Simulation summary

According to r2SCAN+rVV10, single Ta atom on suspended 1H-MoS<sub>2</sub> monolayer with a nearest opposite-face pair of S vacancies at 2% biaxial tension (remark: not checked against measurements; leaving the opening costs more) has an out-of-plane migration barrier through the layer from the landing site of 2.60 eV.

According to rev-vdW-DF2 on r2SCAN+rVV10 geometries, single Na atom on suspended 1H-MoS<sub>2</sub> monolayer with a nearest opposite-face pair of S vacancies at 4% biaxial tension (remark: not checked against measurements; the highest hop lies on one face, not in the crossing) has an out-of-plane migration barrier through the layer from the landing site of 3.21 eV.

At the HSE06+rVV10 on r2SCAN+rVV10 geometries level, one Cd atom on free-standing graphene with a divacancy whose 4 rim atoms are alternately substituted by N and O (remark: not checked against measurements) shows an out-of-plane migration barrier through the layer from the landing site of 1.19 eV.

At the HSE06+rVV10 on r2SCAN+rVV10 geometries level, Sc adatom on free-standing 1L 1H-WSe<sub>2</sub> with one top-face Se atom exchanged for O (remark: not checked against measurements) shows an energy barrier for penetration through the sheet from above, measured from the landing site of 2.90 eV and a crossing barrier from the lower face to the upper face, with the landed adatom as initial state of 1.12 eV.

According to HSE06+rVV10 on r2SCAN+rVV10 geometries, one K atom on free-standing 1H-MoS<sub>2</sub> single layer with one column of S (upper and lower) substituted by O (remark: not checked against measurements) has an out-of-plane migration barrier through the layer from the landing site of 8.83 eV.

According to HSE06+rVV10 on r2SCAN+rVV10 geometries, single Sc atom on free-standing graphene with a six-atom vacancy (one ring removed) whose 6 edge atoms are each terminated by one F (remark: not checked against measurements; a trap on the path costs more to leave; leaving the opening costs more) has an out-of-plane migration barrier through the layer from the landing site of 0.38 eV.

According to r2SCAN+rVV10, single Sr atom on Te-deficient freestanding monolayer 1H-MoTe<sub>2</sub>, one Te atom removed from the top surface (remark: not checked against measurements; from below, a trap on the path costs more to leave; assumes that the spin changes freely) has an energy barrier for penetration through the sheet from above, measured from the landing site of 4.66 eV and a crossing barrier from the lower face to the upper face, with the landed adatom as initial state of 2.72 eV.

According to HSE06+rVV10 on r2SCAN+rVV10 geometries, one Hf atom on free-standing monolayer 1H-WSe2 with two neighbouring Se vacancies in the upper face (remark: not checked against measurements; leaving the opening costs more) has an energy barrier for penetration through the sheet from above, measured from the landing site of 4.71 eV and a crossing barrier from the lower face to the upper face, with the landed adatom as initial state of 0.91 eV.

At the r2SCAN+rVV10 level, one Sc atom on suspended single-layer 1H-MoSe<sub>2</sub> with two adjacent Se2 double vacancies, each an empty column (remark: not checked against measurements; a trap on the path costs more to leave; assumes that the spin changes freely; leaving the opening costs more) shows an out-of-plane migration barrier through the layer from the landing site of 0.83 eV.

According to HSE06+rVV10 on r2SCAN+rVV10 geometries, single Ca atom on free-standing monolayer 1H-MoSe<sub>2</sub> with a single Mo vacancy (remark: not checked against measurements; a trap on the path costs more to leave; leaving the opening costs more) has an out-of-plane migration barrier through the layer from the landing site of 0.14 eV.

At the RPBE on r2SCAN+rVV10 geometries level, one Cd atom on suspended single-layer 1H-WS<sub>2</sub> with two adjacent S2 double vacancies, each an empty column (remark: not checked against measurements) shows an out-of-plane migration barrier through the layer from the landing site of 3.48 eV.

At the RPBE-D3(0) on r2SCAN+rVV10 geometries level, one S atom on free-standing monolayer 1H-WSe<sub>2</sub> with two Se vacancies, one in each face and as close as they can be (remark: r2SCAN+rVV10 missed the one such barrier measured; bonds of the sheet break open; only between two bound sites, not for getting free; assumes that the spin changes freely; leaving the opening costs more; partly strain, at r2SCAN+rVV10's lattice constant) shows a sheet-crossing barrier E<sub>b</sub> referenced to the landing site of 2.25 eV.